Relaxed structures from a DFT study of the etch step (*N)Si(OH)3 + H2O(g) → *NH + Si(OH)4(g) (H2O breaking the last Si-N back bond; once the site has reacted with 2 H2O) on amorphous Si3N4 with 4.3 NH2 and 4.3 NH per nm²

They can include metastable forms, forms that only their symmetry keeps from distorting, and reference structures, such as a clean host or a free molecule. Many lattices were held, and may come from another functional. Learned potentials proposed many of the starting structures, and made any amorphous part.

A slab (33 H, 45 N, 4 O and 31 Si atoms), relaxed in r2SCAN+rVV10 with the first 39 atoms held:
113
Lattice="10.7284 0 0 0.5929 10.8538 0 0 0 25" pbc="T T F"
H 2.188 4.547 6
H 5.754 2.33 6.18
H 10.494 4.261 6.169
H 3.997 7.335 6.398
H 6.981 8.052 6.418
H 3.483 2.948 6.589
H 6.258 10.457 6.727
H 5.228 4.859 6.786
Si 1.007 4.577 6.898
H 1.956 8.568 7.009
H 10.335 1.802 7.179
N 3.734 6.919 7.282
Si 5.192 1.868 7.478
N 3.711 2.662 7.536
N 8.811 6.255 7.483
H 2.967 10.382 7.474
N 5.474 0.144 7.553
H 8.732 0.884 7.606
H 11.187 8.916 7.608
N 0.959 6.191 7.706
Si 7.428 7.49 7.714
N 8.138 0.096 7.828
Si 4.791 5.75 7.882
Si 2.231 7.385 7.867
N 10.335 8.554 8.019
N 1.193 3.546 8.275
Si 10.277 6.88 8.401
N 3.258 10.443 8.433
Si 10.619 2.415 8.501
N 6.178 6.616 8.522
Si 6.697 0.455 8.707
N 6.376 2.136 8.839
Si 2.889 3.427 8.774
Si 9.291 9.658 8.783
Si 8.696 4.95 8.914
N 7.897 8.588 8.904
N 9.094 3.269 8.985
N 3.942 4.813 9.137
N 2.371 7.853 9.543
N 0.526 1.119 9.546
Si 2.249 0.792 9.628
Si 3.488 9.26 9.623
Si 7.487 3.027 9.847
N 9.808 5.962 9.783
N 7.279 4.739 9.899
N 4.977 8.618 9.997
Si 6.639 8.914 10.044
N 2.98 2.299 10.078
Si 6.437 6.202 10.221
N 7.103 10.528 10.338
N 9.646 10.515 10.316
Si 3.927 5.096 10.808
N 3.408 10.545 10.809
Si 10.529 0.25 10.897
N 2.294 5.437 11.106
Si 1.934 7.12 11.071
N 7.04 7.593 11.109
H 0.332 3.699 11.169
N 5.03 6.267 11.249
N 7.721 2.423 11.466
Si 10.007 5.753 11.451
Si 8.421 10.329 11.509
N 4.586 3.792 11.629
Si 4.709 7.926 11.612
N 0.96 9.665 11.633
Si 3.603 2.455 11.709
N 10.318 4.064 11.764
N 11.098 7.044 11.763
H 1.862 4.988 11.902
N 4.718 1.235 12.203
N 10.511 1.377 12.237
N 3.033 7.957 12.16
Si 9.33 2.702 12.303
Si 4.367 10.675 12.262
Si 10.627 8.557 12.441
N 8.962 8.864 12.368
H 5.021 4.071 12.501
N 8.723 6.037 12.54
Si 6.399 1.735 12.554
Si 7.912 7.523 12.576
N 5.26 9.255 12.583
N 7.369 0.368 12.895
N 2.335 2.641 12.923
Si 2.136 9.314 12.862
H 8.518 5.311 13.221
Si 1.247 1.303 13.298
N 2.94 10.766 13.327
H 0.415 4.413 13.399
H 5.768 9.076 13.447
H 3.192 5.855 13.561
H 7.898 10.676 13.743
N 6.131 2.737 13.91
N 8.95 3.162 13.915
N 0.857 8.752 13.897
O 3.478 5.044 14.006
N 7.076 7.711 14.07
H 6.639 3.563 14.185
Si 2.376 3.829 14.199
O 0.889 4.504 14.262
H 5.257 2.653 14.411
H 8.317 2.607 14.475
H 9.683 3.585 14.473
H 6.602 6.909 14.49
H 0.965 7.998 14.564
H 7.659 8.135 14.782
N 0.732 1.392 14.95
H 4.941 5.232 14.985
H 10.52 1.737 15.1
H 0.814 0.479 15.384
O 5.825 5.36 15.387
O 2.853 3.212 15.626
H 2.281 2.448 15.825
H 5.686 5.248 16.332
